Formula & Space group & System & Theory & Remark & Result \\
\hline
single O adatom on one-layer MoTe$_{2}$ & - & - & HSE06//r²SCAN+rVV10 & the same calculation in r2SCAN+rVV10 missed its lab check on barriers & hopping diffusion barrier in the easiest direction 1.050 eV \\
wurtzite aluminium nitride & - & vacancy-boron pair (Vac$_{\mathrm{N}}$–B$_{\mathrm{Al}}$), charge +2, spin 1/2, about Cs symmetry, nucleus: Al with 4 N at 1.88 to 1.91 Å, 3.0 Å from the atom with the most spin, mean of 2 alike & PBEsol on HSE06 geometries & the sign means little, as η is near 1 & quadrupole coupling eQVzz/h of ²⁷Al -2.22 MHz \\
zinc-blende gallium(III) arsenide & F$\bar{4}$3m & sulfur-gallium pair (S$_{\mathrm{As}}$–Ga$_{\mathrm{As}}$), charge 0, spin 1/2, about C1 symmetry, nucleus: Ga with 1 Ga at 2.43 Å and 3 As at 2.46 to 2.51 Å, 2.43 Å from the atom with the most spin & HSE06 hybrid DFT & sensitive to the k-mesh & net spin on the atom (in its Voronoi cell) 0.067 electrons; net s spin on the atom (in its PAW sphere) 0.013 electrons; net p spin on the atom (in its PAW sphere) 0.045 electrons; net d spin on the atom (in its PAW sphere) 0.007 electrons \\
tetragonal Pt$_{2}$Si (diplatinum silicide) & I4/mmm & suspended (101)-oriented film, 0.33 nm in thickness,, slab of 3 atomic layers cleaved to leave Pt 0.82 Å above the underlying Si plane on each face & PBEsol on rescaled r²SCAN geometries & - & density of states at the Fermi level 0.420 states/(eV atom) \\
rutile SnO2 & P42/mnm & Al on Sn's site next to Nb on Sn's site, charge +1, spin 1/2, about Cs symmetry & DD-PBE0 on HSE06 geometries & - & net spin on all the Al atoms -0.01 electrons; net spin on all the Nb atoms 0.00 electrons; net spin on all the O atoms 1.02 electrons; net spin on all the Sn atoms -0.01 electrons \\
gaseous NbBr5 & - & name: niobium pentabromide & G0W0@ωB97X-D3(BJ)//ωB97X-D3(BJ) & not checked against measurements & binding energy of occupied level 7 (counted from the highest, with levels of like energy grouped) 13.3 eV; binding energy of occupied level 8 (counted from the highest, with levels of like energy grouped) 23.8 eV; binding energy of occupied level 9 (counted from the highest, with levels of like energy grouped) 24.4 eV; binding energy of occupied level 10 (counted from the highest, with levels of like energy grouped) 24.7 eV \\
H$_{3}$O⁺-mediated Si–O bond hydrolysis in Si(OH)F$_{2}$–OSiH$_{3}$ (SiO$_{2}$ cluster model) in aqueous solution & - & +1 explicit H2O, [etchant] = 1 M, associative route & LC-ωPBE-D3(BJ)/SMD//B3LYP-D4 & this method missed its lab check; with so few waters the barrier may be far off & Gibbs energy barrier at 25 °C (largest rise from the reactants or any minimum reached first) 103.4 kJ/mol; log10 of the Eyring rate per bond in s⁻¹ (25 °C, 1 mol/L of etchant) -5.3 \\
Ru_5 on clean monoclinic WO$_{3}$(001) & - & lowest-energy flat-lying configuration & r²SCAN+rVV10 & an atom lies within the surface; the flat form isn't level & shortest Ru-Ru distance within the cluster 2.24 Å; shortest distance to a surface O atom 1.96 Å; net Bader charge on the cluster 2.04 e; net Hirshfeld spin moment on the cluster 2.0 μB; adhesion energy against the free cluster frozen in this shape (positive if bound) 7.88 eV \\
V_O with added N near the a-SiO$_{2}$/a-InGaZnO$_{4}$ interface & - & at a depth of 5.6 Å in amorphous SiO$_{2}$ from interface 1 & HSE06 hybrid DFT & one site in one model; the passivant doesn't stay bonded at the defect; includes a wider rearrangement of the stack; an unsure charge correction; its depth differs with its charge; this method missed its lab check & transition level above valence band of amorphous InGaZnO4 (+5/+3) 0.32 eV \\
germanium (100)-(2×1) with a single hydrogen on each dimer atom, after adsorbing 2.3 HCl per square nanometre & - & 1.28 nm² surface cell & r²SCAN+rVV10 & a rebuilt layer, which a real surface needn't reach & mean Bader charge (added H bonded to 1 Ge) -0.29 e; mean H-Ge bond length (added H bonded to 1 Ge) 1.530 Å \\
non-crystalline In-Ga oxide of metal composition In:Ga = 1:5 & - & H atom (of a hydroxyl; nearest O at 1.002 and 1.62 Å; its O has Ga at 1.84 Å (which has 4 O), Ga at 1.95 Å (4 O)) at an O vacancy holding two H (charge +2; as one H on metal and a hydroxyl; the missing O was bonded to 3 Ga; nearest metals Ga at 1.8 Å, Ga at 2.1 Å, Ga at 2.1 Å, Ga at 3.1 Å and Ga at 3.6 Å) & LAK on r²SCAN geometries & such values missed their lab check, which had only other elements; a learned potential made the glass & quadrupole coupling C_Q of ²H 0.181 MHz; field-gradient asymmetry η 0.12 \\
Rh(CH$_{2}$CHCH$_{2}$)$_{3}$ on H-precovered Rh(111) (12.7 H/nm²) & - & surface cell area 1.57 nm² & rev-vdW-DF2 & this method missed its lab check on clean surfaces; an adsorbed state may be short-lived; it may split as it lands; it binds differently on the clean surface & change in adsorption energy from the clean surface (positive if weaker) 0.72 eV \\
orthorhombic GeAsSe & Pnna & gold at an interstitial site (Au$_{\mathrm{i}}$) & r²SCAN+rVV10 with HSE06 band edges & a lower state may be missing; such peaks were too low in GaN & emission peak if radiative (hole capture at charge -1) 1.12 eV \\
a Si dangling bond (backed by three C) near the interface of SiO2 on the polar faces of 4H-SiC (model 3) & - & 0.6 Å into the 4H-SiC from interface 1, the Si face, (0001), of 4H-SiC against SiO2, total charge 0, reaction: Si• + HCl → Si-Cl + H & RPBE + transition-state theory with a kT/h prefactor & one path at one site in one model; the released atom ends up bonded, not free; not checked against measurements & log10 of the zero-point-corrected forward rate per second (at 125 °C) 5.8; log10 of the zero-point-corrected forward rate per second (at 400 °C) 8.9; log10 of the zero-point-corrected reverse rate per second (at 125 °C) -18.9; log10 of the zero-point-corrected reverse rate per second (at 400 °C) -5.7 \\
bare β-Si3N4(0001) & - & surface Si atom (bonded to 3 N, and to Cl of the adsorbate; 0.4 Å below the adsorbate-free surface's top heavy atom) beside intact adsorbed SiHCl3, coverage 0.67 per nm² & PBEsol ΔSCF on r²SCAN+rVV10 geometries & its lab check passed, but had no case like this; the surface is metastable, as it has a lower form; at best metastable, as a reacted form is lower & core-level Si 2p3/2 binding energy (from the vacuum level of the adsorbate-free surface, calibrated to one measured line) 108.16 eV; core-level Si 2p3/2 binding-energy shift (relative to the substrate's own line) 1.44 eV \\
bilayer of WSiGeN4 (N-Ge-N-W-N-Si-N from the bottom) on MoSi2N4 in AbBcBbA BaAcAaB stacking & - & stacking sequence read from the bottom up, capital letters denote anions, lattice-matched by strain & rev-vdW-DF2 & not checked against measurements & valence band maximum relative to the vacuum above -4.862 eV; conduction band minimum relative to the vacuum above -3.396 eV \\